DFT results

vdW-DF-C09 predicts that MgZnY4Sc2N2 [I4/mmm] has a density of states within about 0.4 eV of the Fermi level of 0.697 states/eV per atom.
PET-OMat-S (machine-learned potential) gives Pb4Cu2SeTe5 [P3m1] (remark: without LO-TO splitting) a highest zone-center phonon frequency of 129 cm⁻¹.